Simulation summary

formula	symmetry	functional	result
Cl6CsMnTm	P312, #149	r²SCAN+U+rVV10	valence-band hole effective mass within the ab plane 9.7 m_e; hole effective mass along c 19 m_e
LaSBr	P21/c	r²SCAN+rVV10	hole effective mass along c 0.46 m_e; hole mass along the b-axis 5.3 m_e; effective mass of holes normal to the (100) plane 26 m_e
caesium hydrogen selenate (CsHSeO4)	P2_1/c, #14	r²SCAN	hole mass along the b-axis 13 m_e; hole effective mass at 6° from the c axis 23 m_e
Br2C2F4	P2_1/c, #14	r²SCAN+rVV10	hole effective mass at 6° from the c axis 2.9 m_e; hole eff. mass (6° from bc-plane normal) 4.8 m_e; hole mass along the b-axis 5.9 m_e
RbGdS2	R-3m	r²SCAN+rVV10	valence-band hole effective mass within the ab plane 0.72 m_e; hole effective mass along c 4.6 m_e
Ca2Ga2O9Sn2	Pbcn, #60	r²SCAN	hole effective mass along the a axis 2.3 m_e; hole mass along the b-axis 5.0 m_e; hole effective mass along c 11 m_e
SrCaHgP2	Cmc21	r²SCAN+rVV10	hole effective mass along the a axis 0.15 m_e; hole mass along the b-axis 0.53 m_e; hole effective mass along c 0.96 m_e
AsFInNaO4	C2/c, #15	r²SCAN	hole eff. mass (18° from bc-plane normal) 2.8 m_e; hole mass along the b-axis 5.1 m_e; hole effective mass at 18° from the c axis 9.2 m_e
Si3PH9	P21/c	r²SCAN+rVV10	valence-band hole effective mass at an angle of 8° to a 1.2 m_e; effective hole mass along a direction tilted 8° from the normal to the a–b plane 3.0 m_e; hole mass along the b-axis 3.5 m_e
Ag3SbCl2F6	C2/m	r²SCAN	hole effective mass along a direction 26° from [101] 1.4 m_e; hole mass along the b-axis 1.9 m_e; hole effective mass along a direction 25° from [10−1] 3.1 m_e
O9P2V2Zn	Pnma, #62	r²SCAN+U	hole mass along the b-axis 2.4 m_e; hole effective mass along c 7.3 m_e; hole effective mass along the a axis 8.5 m_e
CdCr2SSe3	Imm2, #44	r²SCAN	hole effective mass along the a axis 2.7 m_e; hole mass along the b-axis 2.8 m_e; hole effective mass along c 2.9 m_e
FH2O2Y	P2_1/m, #11	r²SCAN	hole mass along the b-axis 1.3 m_e; effective hole mass along a direction tilted 18° from the normal to the a–b plane 3.1 m_e; valence-band hole effective mass at an angle of 18° to a 6.5 m_e
barium diselenide (BaSe2)	I4_1/amd, #141	r²SCAN+rVV10	valence-band hole effective mass within the ab plane 0.72 m_e; hole effective mass along c 1.1 m_e
C26H34Ag2N10O6	P-1, #2	r²SCAN+rVV10	hole effective mass along a direction 3° from [1−10] 27 m_e
Rb3NaHg2H8	P-3m1	r²SCAN	valence-band hole effective mass within the ab plane 2.8 m_e; hole effective mass along c 1.0 m_e
CaZn2Br6·6H2O	C2/m, #12	r²SCAN+rVV10	hole effective mass along c 1.1 m_e; effective mass of holes normal to the (100) plane 6.9 m_e; hole mass along the b-axis 12 m_e
Ag2Se4TiTl2	C222, #21	r²SCAN+rVV10	hole effective mass along the a axis 0.37 m_e; hole effective mass along c 0.41 m_e
ErHoN4Y2	P2/m, #10	r²SCAN	hole mass along the b-axis 0.50 m_e; effective hole mass at right angles to that direction 0.52 m_e
O5Sc2Se2Ti2	I4/mmm, #139	r²SCAN	valence-band hole effective mass within the ab plane 0.49 m_e
ordered Rb0.5K0.5FeCl4	C2/m, #12	r²SCAN+U+rVV10	hole eff. mass (9° from bc-plane normal) 2.2 m_e; hole mass along the b-axis 4.2 m_e; hole effective mass at 9° from the c axis 10 m_e
Cr3Na3O8Sn	R-3m, #166	r²SCAN+U	valence-band hole effective mass within the ab plane 7.6 m_e; hole effective mass along c 7.3 m_e
C38H30Ge2O2Pt	P-1	r²SCAN+rVV10	hole effective mass along a direction 4° from [01−1] 5.2 m_e; hole effective mass along a direction 23° from [1−10] 13 m_e; valence-band hole effective mass at an angle of 22° to a 24 m_e
MnNbO6Ta	P4_2nm, #102	r²SCAN+U	valence-band hole effective mass within the ab plane 3.9 m_e; hole effective mass along c 4.6 m_e